Calculated properties

- borophosphosilicate glass with a 3:2:14 molar ratio of boron to phosphorus to silicon (model composition Si28B6P4O75), reaction P-O + NH3 → P-NH2 + H-O of one molecule with one P-O bond, at one 1.58 Å bond picked for a low transition state and for a low product, with the attacked P bonded to 4 O, and the leaving O to 1 P and 1 Si at an angle of 122° to the bond: r2SCAN on r2SCAN+rVV10 geometries (remark: the same calculation in r2SCAN+rVV10 missed its lab check on reaction energies; the glass is a bond-switching model; other bonds change too) reaction energy (from the free gas and the empty glass, negative if favourable) -0.45 eV